First-principles data

1. hydroxylated monoclinic HfO$_2$(001), with 7.6 bridging OH per nm², after replacing 3.8 OH per nm² by Cl, 1.05 nm² surface cell: r2SCAN+rVV10 modification-induced vacuum level shift, measured against the potential deep inside the slab 0.85 eV
2. silicon (100) surface, initially bare with p(2×2) buckled dimers, with 5.1 × 10¹⁴ Br atoms/cm² adsorbed, 1.18 nm² surface cell: HSE06//r2SCAN+rVV10 (remark: r2SCAN+rVV10 missed its lab check on level shifts) modification-induced vacuum level shift, measured against the potential deep inside the slab 0.47 eV